First-principles data

At the r²SCAN level, RbHSeO3 (P1) shows a density of 3.38 g/cm3, an energy relative to competing phases of 15 meV per atom and an E_coh of 3.62 eV per atom.